r2SCAN gives Mg2BiN (R-3m) a bulk modulus B0 of 76 GPa. r2SCAN gives Ti2TaP (Cmcm) a bulk modulus B0 of 182 GPa. r2SCAN gives Ni2PdGa2 (P4/mbm) a bulk modulus B0 of 168 GPa. r2SCAN+rVV10 gives SrCaAu2Sb2 (P-3m1) a bulk modulus B0 of 59 GPa. r2SCAN gives SrZnV2O7 (P2_1/c) a bulk modulus B0 of 85 GPa. r2SCAN predicts that Sc2MgZrN (P4/mmm) has a bulk modulus B0 of 109 GPa. r2SCAN predicts that MgNiRuGe (F-43m) has a bulk modulus B0 of 171 GPa. r2SCAN gives PdSi3As2 (P1) a bulk modulus B0 of 102 GPa. r2SCAN gives ScMn6Ge6 (P6/mmm) a bulk modulus B0 of 139 GPa. r2SCAN+rVV10 gives CaCuCrTe3 (P2_1/m) a bulk modulus B0 of 47 GPa. r2SCAN+rVV10 predicts that Rb2Ba6Sb5HO (I4/mcm) has a bulk modulus B0 of 28 GPa. r2SCAN gives LaY2Al3 (P4/mmm) a bulk modulus B0 of 60 GPa.